{"compound": "La3BiO2S4", "space_group": "P21/m", "system": "temperature: 300, carriers: electrons, doping: 19", "method": "phonons at Γ and the response to a field (r2SCAN+rVV10)", "static dielectric constant used in AMSET": 17.8, "effective polar phonon energy [meV]": 39}
{"compound": "Hg2Cd5Zn2Te3Se6", "space_group": "No. 1", "system": "temperature: 300, carriers: electrons, doping: 19", "method": "phonons at Γ and the response to a field (r2SCAN+rVV10)", "static dielectric constant used in AMSET": 12.4, "effective polar phonon energy [meV]": 18}
{"compound": "AlSiTe", "space_group": "No. 166", "system": "temperature: 300, carriers: electrons, doping: 19", "method": "phonons at Γ and the response to a field (r2SCAN+D4)", "static dielectric constant used in AMSET": 9.2, "effective polar phonon energy [meV]": 38}